Relaxed structures from a DFT study of Cl on C's site next to Si on C's site in SiC (P63mc); 4H polytype, on the C site with 4 Si at 1.89 Å

They can include metastable forms, forms that only their symmetry keeps from distorting, and reference structures, such as a clean host or a free molecule. Many lattices were held, and may come from another functional. Learned potentials proposed many of the starting structures, and made any amorphous part.

A supercell with the defect (78 C, 1 Cl and 81 Si atoms, charge +3), relaxed in r2SCAN:
160
Lattice="-6.1558 10.6622 0 7.6948 -2.6655 -10.0772 -12.3116 -5.3311 0" pbc="T T T"
Si -3.08 5.331 -10.075
Si -10.804 2.724 -8.258
C -6.187 -5.274 -8.185
C -3.057 -5.231 -8.189
C -7.698 -2.665 -8.19
C -4.63 -2.66 -8.195
C 1.524 -2.651 -8.196
C 4.543 -2.667 -8.192
C -1.532 -2.63 -8.194
C -9.213 -0.102 -8.197
C -6.151 -0.018 -8.191
C -3.078 -0.002 -8.189
C 0.007 0.006 -8.192
C 3.083 0 -8.189
C -1.534 2.645 -8.197
C 1.54 2.644 -8.192
Cl -7.65 2.669 -8.233
C -4.58 2.67 -8.191
C -3.091 5.325 -8.187
C -0.038 5.265 -8.194
C -6.142 5.354 -8.189
Si -6.183 -3.528 -7.554
Si -3.073 -3.462 -7.554
Si 0.007 -3.497 -7.557
Si -4.593 -0.915 -7.555
Si -1.526 -0.868 -7.562
Si 1.543 -0.877 -7.562
Si -3.028 1.764 -7.554
Si 0.004 1.768 -7.563
Si 3.079 1.768 -7.559
Si -1.564 4.404 -7.56
Si 1.5 4.388 -7.551
Si -3.122 7.11 -7.561
Si -7.683 -0.938 -7.535
Si 4.611 -0.889 -7.55
Si -4.606 4.45 -7.533
Si -0.214 6.985 -7.475
Si -4.622 -5.956 -7.437
Si -5.844 1.61 -7.435
Si -7.694 4.814 -7.418
Si -9.378 1.46 -7.328
C -7.688 -6.224 -5.653
C -9.233 -3.555 -5.661
C -6.16 -3.548 -5.659
C -3.083 -3.54 -5.664
C -10.775 -0.88 -5.661
C -4.622 -0.89 -5.667
C -1.542 -0.884 -5.673
C 1.54 -0.886 -5.666
C -3.075 1.777 -5.665
C -0.001 1.78 -5.672
C -4.62 4.443 -5.65
C -1.545 4.439 -5.668
C -6.164 7.112 -5.669
C -3.087 7.106 -5.67
C -7.695 -0.892 -5.649
C -9.211 1.739 -5.556
C -12.346 1.756 -5.608
C -6.134 1.77 -5.639
C -10.768 4.486 -5.586
C -7.701 4.464 -5.629
Si -0.005 0.002 -5.061
Si 3.083 -0.005 -5.055
Si 1.536 2.67 -5.06
Si -4.617 7.996 -5.06
Si -6.168 -5.314 -5.013
Si -7.696 -2.671 -5.038
Si -4.624 -2.662 -5.03
Si -1.545 -2.655 -5.044
Si -9.23 -0.05 -4.968
Si -6.154 -0.027 -5.007
Si -3.08 -0.003 -5.046
Si -10.799 2.676 -5.019
Si -7.675 2.668 -5.009
Si -4.585 2.679 -5.006
Si -1.534 2.67 -5.047
Si -3.072 5.335 -5.035
Si -0.014 5.315 -5.011
Si -9.246 5.369 -4.976
Si -6.131 5.351 -5.006
Si -1.558 7.993 -5.024
C -7.694 -2.654 -3.153
C -10.774 -2.641 -3.182
C -3.095 -0.007 -3.171
C -0.014 -0.004 -3.172
C -1.541 2.676 -3.169
C -7.708 7.989 -3.169
C -4.619 7.98 -3.183
C -9.224 -5.336 -3.136
C -4.62 -2.665 -3.145
C -12.313 -0.007 -3.133
C -9.235 -0.009 -3.112
C -6.158 0 -3.138
C -13.848 2.659 -3.145
C -10.775 2.666 -3.142
C -7.685 2.671 -3.145
C -4.612 2.667 -3.138
C -12.304 5.332 -3.138
C -9.227 5.338 -3.118
C -6.153 5.332 -3.138
C -3.075 5.33 -3.15
Si -10.791 -4.406 -2.629
Si -7.655 -4.417 -2.565
Si -1.576 0.905 -2.574
Si -15.396 3.506 -2.576
Si -6.162 8.851 -2.581
Si -12.318 -1.779 -2.523
Si -9.234 -1.78 -2.513
Si -6.151 -1.774 -2.512
Si -3.08 -1.776 -2.524
Si -13.851 0.88 -2.516
Si -10.779 0.887 -2.507
Si -7.692 0.89 -2.507
Si -4.616 0.888 -2.515
Si -12.312 3.553 -2.517
Si -9.232 3.554 -2.51
Si -6.146 3.556 -2.505
Si -3.072 3.557 -2.515
Si -10.767 6.227 -2.506
Si -7.689 6.223 -2.506
Si -4.611 6.211 -2.521
C -10.767 -4.395 -0.74
C -1.581 0.91 -0.698
C -15.394 3.526 -0.658
C -6.16 8.833 -0.705
C -12.312 -1.779 -0.624
C -9.232 -1.77 -0.621
C -6.158 -1.776 -0.618
C -13.853 0.89 -0.621
C -10.776 0.89 -0.619
C -7.693 0.895 -0.624
C -4.62 0.888 -0.626
C -9.231 3.55 -0.623
C -12.31 3.553 -0.623
C -6.15 3.554 -0.621
C -3.074 3.557 -0.623
C -13.822 6.238 -0.65
C -10.772 6.22 -0.616
C -7.693 6.215 -0.621
C -4.613 6.216 -0.627
C -9.237 8.883 -0.627
Si -15.389 5.335 -0.536
Si -0.015 -0.017 -0.327
Si -10.77 -2.636 -0.021
Si -7.699 -2.642 -0.012
Si -12.314 0.002 -0.007
Si -9.231 0.017 -0.005
Si -6.158 0.008 -0.005
Si -3.09 -0.004 -0.01
Si -13.834 2.659 -0.017
Si -10.765 2.663 -0.001
Si -7.689 2.669 0
Si -4.613 2.664 0
Si -1.541 2.669 -0.006
Si -12.292 5.32 -0.013
Si -9.229 5.324 -0.005
Si -6.155 5.326 -0.003
Si -3.079 5.328 -0.001
Si -7.709 7.987 -0.011
Si -4.636 7.982 -0.027
